Calculated properties

ThOHBr [R-3m] / rVV10 / elastic tensor component C13 15.44 GPa / elastic tensor component C33 51.39 GPa / elastic tensor component C44 12.28 GPa / Poisson's ratio νH in the Hill approximation 0.252